With CHGNet 0.3.0 (machine-learned potential), we obtain for Ag2TiMoO6 (No. 123) (remark: without LO-TO splitting) a highest zone-center phonon of 734 cm-1.
Calculations on In$_2$Ag$_9$Au (#65) (+0.8% uniaxial strain parallel to [100]) with r²SCAN yield a density of states within about 0.4 eV of the Fermi level of 0.280 states/eV per atom and a uniaxial stress, positive in tension of 0.890 GPa.
Calculations on HfGeSi$_4$N$_8$ (#6) with GGA-PBE yield an electron effective mass of 0.59 m_e.
With LDA, we obtain for HgPb$_5$S$_3$Te$_3$ (#156) a formation energy of -0.24 eV/atom.
With r²SCAN, we obtain for Heusler InCu$_2$Lu (#225) (at a pressure of 15 GPa) a density of states within about 0.2 eV of the Fermi level of 0.283 states/eV per atom and a mean Fermi velocity of 7.377 10⁵ m/s.
With GGA-PBEsol, we obtain for FeNbSb half-Heusler (+4.5% uniaxial strain parallel to [001]) an energy relative to the unstrained cell of 28.29 meV/atom and a uniaxial stress, positive in tension of 11.45 GPa.
Calculations on NbLaO$_4$ (#115) with GGA-PBEsol yield a density of 6.642 g/cm³, a mean distance to the nearest neighbour of 2.148 Å, a lattice constant a of 3.600 Å, a lattice constant c of 5.705 Å and a mean distance from the La site to its 4 nearest neighbours of 2.278 Å. Experiment gives NbLaO4 (monoclinic, C2/c) a density of 5.906 g/cm³ (powder, X-ray density, XRD unit cell).
With PBE+D3, we obtain for β-quartz SiO$_2$ (-0.5% uniaxial strain parallel to [0001]) an energy relative to the unstrained cell of 0.106 meV/atom and a uniaxial stress, positive in tension of -0.486 GPa.
With GGA-PBE, we obtain for Ca2SrZr3O9 (P4/mmm) an electron effective mass of 0.52 m_e.
With vdW-DF2, we obtain for Pb$_6$SiC$_3$ (#160) a density of states within about 0.2 eV of the Fermi level of 0.484 states/eV per atom.
Calculations on In3GaSb4 (P3m1) (+4.5% biaxial strain in the (0001) plane) with PET-MAD-S 1.6 (machine-learned potential) yield a volume of 35.8 Å³/atom.
Calculations on ZnMgSbI (#156) with GGA-PBEsol yield a density of 4.131 g/cm³, a mean distance to the nearest neighbour of 2.678 Å, a lattice constant a of 4.695 Å, a lattice constant c of 7.126 Å and a mean distance from the Sb site to its 4 nearest neighbours of 2.671 Å.
Calculations on CuPt-type GaInP$_2$ (biaxially strained by -0.75% in the (0001) plane) with MACE-MPA-0+D3(BJ) (machine-learned potential) yield a volume of 22.9 Å³/atom.
With PBE+D3(BJ), we obtain for Sn$_3$SiO$_8$ (#65) a volume of 11.3 Å³/atom.
Calculations on Mg$_{14}$LiSbO$_{16}$ (#123) (biaxially strained by +1.5% in the (110) plane, cell otherwise fixed) with GGA-PBEsol yield a mean distance to the nearest neighbour of 2.077 Å, a shortest distance from Sb to its first shell of neighbours of 2.173 Å and a longest distance from Sb to its first shell of neighbours of 2.251 Å.
With PBE+D3(BJ), we obtain for B$_6$N$_5$Sb (#38) a density of 3.407 g/cm³, a mean distance to the nearest neighbour of 1.508 Å, a lattice constant a of 6.492 Å, a lattice constant b of 2.638 Å, a lattice constant c of 14.61 Å and a mean distance from the Sb site to its 3 nearest neighbours of 1.970 Å.